First-principles data

1. Cu2CdGeSeTe3 (Cm, no. 8), (010) facet, 8.5 Å thick film: DFT (PBEsol) IP 5.0 eV
2. HfTiS2Se2 (Pm, no. 6), sheet, 3L: DFT (r2SCAN) IP 5.8 eV
3. CsHS2O7 (P-1), (010) surface, 7.6 Å film: DFT (LDA) IP 7.9 eV
4. InGaSeTe (P63mc, no. 186), sheet, 1 monolayer: rVV10 (remark: doubtful) IP 6.0 eV
5. CsNaZnS2, (001) film, ~8 Å thick, indexed on the ordered crystal's axes, outermost S replaced by O: HSEsol IP 4.4 eV
6. SrMg2CrN4 (Pmn21), (010) surface, 11.2 Å film: r2SCAN+rVV10 IP 4.2 eV
7. SrCa2Te3 (P-3m1), (10-10) surface, 11.8 Å film: hybrid DFT (HSE06) IP 4.1 eV
8. Hg3ZnTe4 (R3m), (11-20) surface, 9.1 Å film: HISS IP 5.7 eV
9. SnPtO4, Ge substituting for Sn in a sheet, 25% Ge: mBEEF IP 7.9 eV
10. Na2ThF6 (P-31m, no. 162), (11-20) facet, 11.3 Å thick film: HSE12+SOC IP 9.8 eV
11. Ca2MgSbBi (Cmc21, no. 36), (010) facet, 8.7 Å thick film: DFT (r2SCAN) IP 3.4 eV
12. BaSrPBr (R3m), (11-20) surface, 9.0 Å film: DFT (PBEsol) IP 3.2 eV
13. Sc2SbBi (Pbcm, no. 57), (010) facet, 3.6 Å thick film: hybrid DFT (HSE06) IP 5.3 eV
14. AuAsTe (C2/m), (100) surface, 5.7 Å film: DFT (PBEsol) IP 4.7 eV
15. K3F2Br (Immm, no. 71), (100) facet, 8.5 Å thick film: WC IP 4.8 eV
16. zircon-type HoPO4, (110) facet, 4.9 Å thick film: HISS IP 9.3 eV
17. Cu2InAlTe4 (I-42m), (100) surface, 12.2 Å film: optPBE-vdW IP 4.7 eV
18. Ag2TeS3 (Cc), (010) surface, 5.7 Å film: HISS+SOC IP 6.3 eV
19. MgAuP (P3m1, no. 156), (11-20) facet, 4.1 Å thick film: hybrid DFT (HSE06) (remark: doubtful: this k-mesh is coarse for a metal) IP 5.5 eV
20. SnTaNbO6 (Cm, no. 8), (010) facet, 3.8 Å thick film: HSEsol IP 7.1 eV
21. GaAlNAs (Pmn21, no. 31), (100) facet, 6.9 Å thick film: DFT (r2SCAN) IP 5.4 eV
22. CaBiS2Br (C2/m), (010) surface, 4.0 Å film: DFT (PBEsol) IP 6.3 eV
23. CsZnInP2 (C2/m, no. 12), (110) facet, 11.9 Å thick film: DFT (LDA) IP 3.4 eV
24. KYbS2, (11-20) film, about 8 Å thick, with cesium in place of the outermost potassium: BEEF-vdW (remark: 4f levels left out) IP 4.4 eV